r²SCAN+U+rVV10 gives F7SiV in P-1 a volume per atom of 13.6 Å^3/atom.
r²SCAN gives ScMgNi5 in P1 (remark: the magnetic order is undecided) a total magnetic moment per atom of 0.15 Bohr magnetons per atom.
r²SCAN predicts that Cr7N in P4/nmm has a heat of formation of -0.21 eV per atom.
In experiments on Cr3Ge (cubic, Pm-3n), the density is 7.68 g/cm³ (theoretical). r²SCAN predicts that the chromium germanide Cr3Ge in P4/mmm has a calculated density of 6.75 g/cm3, a formation energy ΔE_cp relative to the most competing phases of 31 meV atom⁻¹, a cohesive energy (E_coh) of 3.56 eV per atom and a density of states at the Fermi level of 0.49 per eV per atom.
r²SCAN+U predicts that the copper scandium oxide CuScO3 in R3c has a calculated density of 4.97 g/cm3.
r²SCAN+U gives O6SiTi3 in P-1 a total magnetic moment per atom of 0.00 Bohr magnetons per atom.
r²SCAN predicts that the niobium platinum silicide NbPt3Si in Cmcm has a total magnetic moment per atom of 0.00 Bohr magnetons per atom.
r²SCAN+rVV10 gives ordered PrB2O4I0.5Cl0.5 in P-1 a K_0 of 79 GPa.
r²SCAN predicts that the manganese titanium oxide Mn2TiO6 in Pmn2_1 has a volume per atom of 10.0 Å^3/atom.
r²SCAN+U predicts that the barium nickel oxide Ba2Ni2O5 in R32 has a K_0 of 71 GPa.
PBEsol gives the nickel palladium telluride Ni2Pd7Te in C2/m (remark: the magnetic order is undecided) a total magnetic moment per atom of 0.22 Bohr magnetons per atom.
r²SCAN predicts that BN2O3Y3 in P-6m2 has a heat of formation of -2.78 eV per atom.
r²SCAN+rVV10 predicts that N2O7Ru in P4bm has a total magnetic moment per atom of 0.00 Bohr magnetons per atom.
r²SCAN gives the barium aluminum rhodium oxide BaAlRhO4 in P3 (remark: the magnetic order is undecided) a site magnetic moment (max.) of 0.10 μB, a saturation magnetic polarisation J_s of 0.00 T, an absolute DOS spin polarization at E_F of 51 % and a ferromagnetic stabilization energy relative to the lowest competing magnetic order of 4 meV per magnetic atom.
r²SCAN+rVV10 predicts that CrN5P2 in P4/nmm has a total magnetic moment per atom of 0.00 Bohr magnetons per atom.
r²SCAN predicts that tantalum diarsenide in Immm has a calculated E_gap of 0.00 eV.
r²SCAN+rVV10 gives the nickel iridium tantalum telluride Ni11IrTa6Te12 in Cm a G of 29 GPa and a Young's modulus of 74 GPa.
Measurements on WO3 (P21/c) find a bulk modulus of 27 GPa. r²SCAN predicts that triclinic tungstia has a K_0 of 42 GPa.
r²SCAN predicts that Gd3Nb4O3 in Cm (remark: the magnetic order is undecided) has a total magnetic moment per atom of 0.62 Bohr magnetons per atom.
r²SCAN gives the La-Fe-Al compound LaFe4Al8 in P1 (element: Fe) a site-to-site spread in ⁵⁷Fe isomer shift (δ_max − δ_min) of 0.14 mm/s and an iron-57 quadrupolar splitting (QS) of 0.82 mm/s.
r²SCAN predicts that the thallium copper fluoride TlCuF3 in I4/mcm has a calculated E_gap of 1.61 eV.
r²SCAN+rVV10 predicts that AgGaPo2 in P3m1 has a total magnetic moment per atom of 0.00 Bohr magnetons per atom.
In experiments on MgAl2O4 (spinel, Fd-3m), the formation enthalpy is -2288 kJ/mol (298 K). r²SCAN predicts that MgAl2O4 in R-3m has a heat of formation of -3.09 eV per atom.
r²SCAN gives the Ba-Co-Pt compound BaCo4Pt2 in P-3 a calculated density of 10.32 g/cm3, a formation energy ΔE_cp relative to the most competing phases of 97 meV atom⁻¹, a cohesive energy (E_coh) of 4.89 eV per atom and a density of states at the Fermi level of 0.53 per eV per atom.
HSE06 predicts that cadmium diarsenide in I4_122 has a volume per atom of 25.5 Å^3/atom.
r²SCAN gives AlBNa2O4 in P2_1/c a volume per atom of 10.5 Å^3/atom.
r²SCAN predicts that the titanium iridium oxide TiIrO4 in P2_1/c has a volume per atom of 10.5 Å^3/atom.
r²SCAN gives a (10-13)-oriented surface of Mn-Ru compound MnRu3 in P6_3/mmc a surface energy of 2.73 J/m2.
r²SCAN gives PtSi3 in R-3m a volume per atom of 17.6 Å^3/atom.
r²SCAN+U predicts that the lithium chromium titanium oxide Li11Cr3Ti4O18 in C2/m (remark: the magnetic order is undecided) has a site magnetic moment (max.) of 2.43 μB, a saturation magnetic polarisation J_s of 0.11 T and a ferromagnetic stabilization energy relative to the lowest competing magnetic order of -38 meV per magnetic atom.
PBEsol gives the (105) surface of VFe in I4/mcm a surface energy of 2.68 J/m2.
r²SCAN predicts that Ca5VP4 in R-3m has a total magnetic moment per atom of 0.00 Bohr magnetons per atom.